{"formula": "zinc solute at the Σ5 (310)[001] coincidence-site-lattice symmetric tilt boundary in bcc molybdenum", "case": "energetically preferred interstitial position, 0.78 nm² of boundary area per solute atom", "xc": "r2SCAN", "remark": "this method missed its lab check", "impurity segregation energy with respect to the substitutional position in bulk Mo (negative = attractive) [eV]": 0.78}